Computed values

Task: estimate the Boltzmann equation in r2SCAN result for CuMg2AlTe4 (I-42m, #121).
Answer: fraction of the phonon thermal conductivity carried by interband tunneling at 300 K (r2SCAN BTE) 1.05 %, max-to-min anisotropy ratio of the phonon thermal conductivity at 300 K from r²SCAN BTE calculations 1.09, minimum over directions of the r2SCAN lattice thermal conductivity (LTC) at 300 K 6.65 W m⁻¹ K⁻¹, mean fractional phonon linewidth at T = 300 K from r²SCAN Boltzmann transport calculations 1.31 % and mean κ_lat at T = 300 K obtained by solving the phonon Boltzmann equation with r2SCAN force constants 7.05 W m⁻¹ K⁻¹

Q: What does Boltzmann equation in r2SCAN+rVV10 give for ilmenite-type magnesium metagermanate?
A: The fraction of the phonon thermal conductivity carried by interband tunneling at 300 K (r2SCAN BTE) is 1.97 %, the max-to-min anisotropy ratio of the phonon thermal conductivity at 300 K from r²SCAN BTE calculations is 1.24, the smallest principal value of the lattice thermal conductivity tensor at 300 K from the Boltzmann transport equation with r²SCAN is 15.64 W m⁻¹ K⁻¹, the mean fractional phonon linewidth at T = 300 K from r²SCAN Boltzmann transport calculations is 1.10 %, the mean κ_lat at T = 300 K obtained by solving the phonon Boltzmann equation with r2SCAN force constants is 18.14 W m⁻¹ K⁻¹ and the r²SCAN+rVV10 κl,avg at T = 300 K and grain size d = 20 nm is 5.84 W m⁻¹ K⁻¹.

Q: What does Boltzmann equation in r2SCAN give for HfNF (P21/c)?
A: The fraction of the phonon thermal conductivity carried by interband tunneling at 300 K (r2SCAN BTE) is 7.19 %, the max-to-min anisotropy ratio of the phonon thermal conductivity at 300 K from r²SCAN BTE calculations is 2.29, the smallest principal value of the lattice thermal conductivity tensor at 300 K from the Boltzmann transport equation with r²SCAN is 3.61 W m⁻¹ K⁻¹, the mean fractional phonon linewidth at T = 300 K from r²SCAN Boltzmann transport calculations is 2.54 % and the κl,avg at T = 300 K (r²SCAN) is 6.13 W m⁻¹ K⁻¹.

Task: estimate the Boltzmann equation in r2SCAN result for sphalerite zinc telluride.
Answer: fraction of the phonon thermal conductivity carried by interband tunneling at 300 K (r2SCAN BTE) 1.00 %, max-to-min anisotropy ratio of the phonon thermal conductivity at 300 K from r²SCAN BTE calculations 1.00, smallest principal value of the lattice thermal conductivity tensor at 300 K from the Boltzmann transport equation with r²SCAN 18.97 W m⁻¹ K⁻¹, mean fractional phonon linewidth at T = 300 K from r²SCAN Boltzmann transport calculations 1.00 % and κl,avg at T = 300 K (r²SCAN) 19.0 W m⁻¹ K⁻¹
Experiment gives ZnTe (F-43m) a thermal conductivity of 0.18 W/(cm K) (cubic, 300 K).

Q: What does Boltzmann equation in r2SCAN+rVV10 give for ordered CdTe0.25Se0.75 (P-43m, #215)?
A: The fraction of the phonon thermal conductivity carried by interband tunneling at 300 K (r2SCAN BTE) is 3.00 %, the max-to-min anisotropy ratio of the phonon thermal conductivity at 300 K from r²SCAN BTE calculations is 1.00, the smallest principal value of the lattice thermal conductivity tensor at 300 K from the Boltzmann transport equation with r²SCAN is 3.86 W m⁻¹ K⁻¹, the mean fractional phonon linewidth at T = 300 K from r²SCAN Boltzmann transport calculations is 2.90 % and the mean κ_lat at T = 300 K obtained by solving the phonon Boltzmann equation with r2SCAN force constants is 3.86 W m⁻¹ K⁻¹.

Q: What does Boltzmann equation in r2SCAN+rVV10 give for In5As3Se3 (Pmm2, #25)?
A: The fraction of the phonon thermal conductivity carried by interband tunneling at 300 K (r2SCAN BTE) is 2.87 %, the mean fractional phonon linewidth at T = 300 K from r²SCAN Boltzmann transport calculations is 1.41 % and the r²SCAN+rVV10 κl,avg at T = 300 K is 3.25 W m⁻¹ K⁻¹.

Task: estimate the Boltzmann equation in r2SCAN result for Li2SiO3 (Cmc21).
Answer: fraction of the phonon thermal conductivity carried by interband tunneling at 300 K (r2SCAN BTE) 3.48 %, max-to-min anisotropy ratio of the phonon thermal conductivity at 300 K from r²SCAN BTE calculations 1.49, smallest principal value of the lattice thermal conductivity tensor at 300 K from the Boltzmann transport equation with r²SCAN 10.89 W m⁻¹ K⁻¹, mean fractional phonon linewidth at T = 300 K from r²SCAN Boltzmann transport calculations 1.40 % and κl,avg at T = 300 K (r²SCAN) 13.26 W m⁻¹ K⁻¹

Task: estimate the Boltzmann equation in r2SCAN result for ordered Mg0.5Cd0.5Te (P-4m2, #115).
Answer: fraction of the phonon thermal conductivity carried by interband tunneling at 300 K (r2SCAN BTE) 1.00 %, max-to-min anisotropy ratio of the phonon thermal conductivity at 300 K from r²SCAN BTE calculations 1.16, smallest principal value of the lattice thermal conductivity tensor at 300 K from the Boltzmann transport equation with r²SCAN 5.38 W m⁻¹ K⁻¹, mean fractional phonon linewidth at T = 300 K from r²SCAN Boltzmann transport calculations 1.20 % and κl,avg at T = 300 K (r²SCAN) 5.9 W m⁻¹ K⁻¹